First-principles data

compound & system & method & shortest bond from adsorbate Ru to surface Ru [Å] & shortest bond from adsorbate H to surface Ru [Å] & longest Ru-P bond length within the adsorbate [Å] & longest F-P bond length within the adsorbate [Å] & longest Ru-H bond length within the adsorbate [Å] \\
\hline
RuH2(PF3)3 adsorbed on Ru(0001) precovered with 5.7 CO per nm² & 1.59 nm² cell & rev-vdW-DF2 & 2.78 & 1.92 & 2.22 & 1.58 & 1.92 \\